Simulation summary

[DFT-LDA] wurtzite Al0.75Sc0.25N with hafnium substituted on 12.5% of cation sites and a compensating cation-vacancy concentration of 4.17% of cation sites, cell relaxed to zero stress, single Al28Sc12Hf6N48 SQS, lowest-energy polarization inversion path found with no imposed uniformity, 48 f.u. (remark: not checked against measurements): activation barrier for ferroelectric switching = 24.0 meV per formula unit
[r²SCAN+rVV10] ZnO (wurtzite), Mg content 16.7% of cation sites, (0001) film with εxx = εyy = +1% in the film plane, one Zn40Mg8O48 SQS supercell, all dipoles reversed together via the layered hexagonal structure (remark: not checked against measurements): activation barrier for ferroelectric switching = 172.3 meV per formula unit, E_reversed − E_initial (dopants fixed in place) = -0.1 meV per formula unit
[DFT (PBEsol)] cation-codoped polar orthorhombic HfO2 containing Ga (12.5% of cation sites) and Ta (12.5% of cation sites), unstressed, a single quasi-random Hf24Ga4Ta4O64 supercell, uniform P reversal in which polar and spacer layers trade places (remark: not checked against measurements): activation barrier for ferroelectric switching = 33.3 meV per formula unit, E_reversed − E_initial (dopants fixed in place) = 12.5 meV per formula unit, Ps along c (ΔP/2) = 45.2 μC/cm²
[DFT (PBEsol)] cation-codoped polar orthorhombic HfO2 containing Ga (12.5% of cation sites) and Nb (12.5% of cation sites), zero external stress, single Hf24Ga4Nb4O64 SQS cell, concerted ferroelectric switching by O migration across the cation layers via Pbcm (remark: not checked against measurements): activation barrier for ferroelectric switching = 140.1 meV per formula unit, E_reversed − E_initial (dopants fixed in place) = 3.9 meV per formula unit, Ps along c (ΔP/2) = 78.3 μC/cm²
[r²SCAN+rVV10] AlN (wurtzite), In content 16.7% of cation sites, (0001) film with εxx = εyy = +3% in the film plane, one Al40In8N48 SQS supercell, all dipoles reversed together via the layered hexagonal structure (remark: not checked against measurements): activation barrier for ferroelectric switching = 302.4 meV per formula unit, E_reversed − E_initial (dopants fixed in place) = 0.1 meV per formula unit, Ps along c (ΔP/2) = 116.9 μC/cm²
[r2SCAN meta-GGA] cation-codoped polar orthorhombic Hf0.5Zr0.5O2 containing Gd (12.5% of cation sites) and Nb (12.5% of cation sites), zero pressure, single Hf12Zr12Gd4Nb4O64 SQS realization, uniform (no nucleation or domain walls) switching through the tetragonal phase (remark: not checked against measurements): activation barrier for ferroelectric switching = 25.2 meV per formula unit, E_reversed − E_initial (dopants fixed in place) = -5.9 meV per formula unit, Ps along c (ΔP/2) = 49.4 μC/cm²
[HSE06 on r²SCAN+rVV10 geometries] AlN (wurtzite), In content 8.33% of cation sites, (0001) film, in-plane biaxial strain +1%, a single quasi-random Al44In4N48 configuration, best (lowest) unconstrained path found for reversing P in 48 f.u. (remark: not checked against measurements): activation barrier for ferroelectric switching = 85.7 meV per formula unit
[DFT (PBEsol)] charge-compensated La/Ce co-doped polar orthorhombic ZrO2 (Pca2_1) with La on 6.25% and Ce on 3.12% of cation sites and vacancies on 1.56% of O sites, zero pressure, single Zr29La2CeO63 SQS realization, uniform (no nucleation or domain walls) switching through the tetragonal phase (remark: not checked against measurements): activation barrier for ferroelectric switching = 31.7 meV per formula unit, E_reversed − E_initial (dopants fixed in place) = 27.1 meV per formula unit, Ps along c (ΔP/2) = 44.7 μC/cm²
[DFT-LDA] Pca2₁ Hf0.5Zr0.5O2 with 6.25% Al on cation sites, compensated by vacancies on 1.56% of O sites, (001) film, -1% biaxial strain, Hf15Zr15Al2O63 SQS cell, homogeneous polarization switching via Pbcm with O crossing the cation planes (remark: not checked against measurements): activation barrier for ferroelectric switching = 132.6 meV per formula unit, E_reversed − E_initial (dopants fixed in place) = 12.8 meV per formula unit, Ps along c (ΔP/2) = 71.1 μC/cm²
[DFT (PBEsol)] GaN (wurtzite), B content 8.33% of cation sites, (0001) film, in-plane biaxial strain 0%, a single quasi-random Ga44B4N48 configuration, best (lowest) unconstrained path found for reversing P in 48 f.u. (remark: not checked against measurements): activation barrier for ferroelectric switching = 110.6 meV per formula unit
[r2SCAN meta-GGA] GaN (wurtzite), B content 16.7% of cation sites, (0001) film, in-plane biaxial strain -1%, a single quasi-random Ga40B8N48 configuration, best (lowest) unconstrained path found for reversing P in 48 f.u. (remark: not checked against measurements): activation barrier for ferroelectric switching = 106.9 meV per formula unit
[DFT (PBEsol)] polar orthorhombic ZrO2 doped with 6.25% Ce (cation-site basis), dopant-ordered by filling adjacent cation planes perpendicular to the Pca2_1 c axis in turn, Zr30Ce2O64 cell at zero stress, most favorable ferroelectric switching path found without constraints in 32 formula units (remark: not checked against measurements; its saddle is one of uniform reversal): activation barrier for ferroelectric switching = 26.2 meV per formula unit